Computed values

Compound	Symmetry	Case	Theory	Result
Mg₂Pb₃S₅	R-3m	ε_[1-100] = +1%, uniaxial	DFT-r2SCAN	strain energy per atom 0.495 meV/atom; uniaxial stress (tension positive) 0.687 GPa
O₇Sb₂Sr₂	Imma	(001) in-plane biaxial strain of -2.4%, no out-of-plane cell relaxation	DFT-r2SCAN	strain energy per atom 19.66 meV/atom; average in-plane stress (σxx + σyy)/2 (tensile > 0) -10.20 GPa
LaSbS2F2	Pmn21	+2.25% biaxial strain in the (001) plane	DFT-PBEsol	strain energy per atom 6.366 meV/atom; average in-plane stress (σxx + σyy)/2 (tensile > 0) 2.348 GPa
AlInO₆W	P-31c	+2% (0001) biaxial strain	DFT-PBEsol	strain energy per atom 9.813 meV/atom; average in-plane stress (σxx + σyy)/2 (tensile > 0) 7.041 GPa
ordered Sn₀.₇₅Ge₀.₂₅S₀.₅Se₁.₅	P3m1	ε_[1-100] = +2.4%, uniaxial	r2SCAN+D3(BJ)-ATM	strain energy per atom 4.515 meV/atom; uniaxial stress (tension positive) 2.399 GPa
AgO₂Sr	C2/m	+2.4% [001] uniaxial strain, lateral dimensions fixed	r2SCAN+D3(BJ)	strain energy per atom 3.386 meV/atom; uniaxial stress (tension positive) 2.924 GPa
ordered Zr₀.₅Ti₀.₅Se₂	P2/m	ε_[010] = -1%, uniaxial	HSE06+D3(BJ)	strain energy per atom 0.918 meV/atom; uniaxial stress (tension positive) -1.282 GPa
As₂MoTa	Imm2	-2% (100) biaxial strain	PET-OMAD-S (machine-learned potential)	strain energy per atom 9.336 meV/atom; average in-plane stress (σxx + σyy)/2 (tensile > 0) -4.719 GPa